Calculated properties

According to r2SCAN+rVV10, Ga3Li4Si3O12Cl sodalite has a magnetic moment of 0.00 μB per atom.

According to rev-vdW-DF2, GaAuCl4 in I4/mcm, tetragonal has a magnetic moment of 0.00 μB per atom.

At the r2SCAN+D4 level, iodyl fluoride in P212121, orthorhombic shows a magnetic moment of 0.00 μB per atom.

According to DFT (r2SCAN), Pt3Nb5 in C2, monoclinic has a magnetic moment of 0.00 μB per atom.

According to r2SCAN+rVV10, WCaP2 in P63/mmc, hexagonal has a magnetic moment of 0.00 μB per atom.

At the DFT (r2SCAN) level, Lu4Se3S in Pm-3m, cubic shows a magnetic moment of 0.00 μB per atom.

According to DFT (r2SCAN), Sn2Hg3Dy3 in Cmcm, orthorhombic (remark: 4f moments left out) has a magnetic moment of 0.00 μB per atom.

According to DFT (r2SCAN), PdSrSi in P213, cubic has a magnetic moment of 0.00 μB per atom.

According to DFT (r2SCAN), PdAs2H in Pmna, orthorhombic has a magnetic moment of 0.00 μB per atom.

At the DFT (r2SCAN) level, BeRh2Hf in Fm-3m, cubic shows a magnetic moment of 0.00 μB per atom.

At the DFT (r2SCAN) level, Ni2ZrYH6 in Amm2, orthorhombic shows a magnetic moment of 0.00 μB per atom.

At the DFT-PBEsol level, Ta5MgLa3O18 in P321, trigonal shows a magnetic moment of 0.00 μB per atom.

At the DFT (r2SCAN) level, silver niobate in Ima2, orthorhombic shows a magnetic moment of 0.00 μB per atom.

At the DFT (r2SCAN) level, In4Tl2Hg2PtAc2 in P4/mmm, tetragonal shows a magnetic moment of 0.00 μB per atom.

At the HSE06+D3 level, TlLiS in Pnma, orthorhombic shows a magnetic moment of 0.00 μB per atom.

At the DFT (r2SCAN) level, PbAgCsF6 in P312, trigonal shows a magnetic moment of 0.00 μB per atom.

According to r2SCAN+rVV10, RhSi3SbAs2 in Cm has a magnetic moment of 0.00 μB per atom.

At the DFT (r2SCAN) level, Ga2CsF7 in P4/mmm, tetragonal shows a magnetic moment of 0.00 μB per atom.

At the r2SCAN+D4 level, PtLa2GeI2 in P3m1, trigonal shows a magnetic moment of 0.00 μB per atom.

According to DFT (r2SCAN), Sn2Cs2O3 in Pmmn, orthorhombic has a magnetic moment of 0.00 μB per atom.

According to DFT (r2SCAN), SbS2 in C2/m, monoclinic has a magnetic moment of 0.00 μB per atom.

According to r2SCAN+rVV10, vacancy-ordered double perovskite cesium tin(IV) chloride has a magnetic moment of 0.00 μB per atom.

At the DFT-PBEsol level, Pb3Ra in P63/mmc, hexagonal shows a magnetic moment of 0.00 μB per atom.

At the DFT (r2SCAN) level, TaCuNa2S4 in I-42m, tetragonal shows a magnetic moment of 0.00 μB per atom.

At the DFT (r2SCAN) level, Cu2Ac3Ge4 in C2/m, monoclinic shows a magnetic moment of 0.00 μB per atom.

According to DFT (r2SCAN), CsRbLiBiO4 in Cmc21 has a magnetic moment of 0.00 μB per atom.

According to DFT (r2SCAN), AlTcMoSi2 in I4mm, tetragonal (remark: the magnetic order is undecided) has a magnetic moment of 0.11 μB per atom.

At the DFT (r2SCAN) level, YPO4 in Cmcm shows a magnetic moment of 0.00 μB per atom.

At the DFT (r2SCAN) level, CdHg2PdLi4 in I4/mmm, tetragonal shows a magnetic moment of 0.00 μB per atom.

According to r2SCAN+rVV10, ScAgS2 in P-3m1, trigonal has a magnetic moment of 0.00 μB per atom.

According to DFT-PBEsol, iridium oxide in P-3m1, trigonal has a magnetic moment of 0.00 μB per atom.

At the DFT (r2SCAN) level, La3O4Br in P4/mmm, tetragonal shows a magnetic moment of 0.00 μB per atom.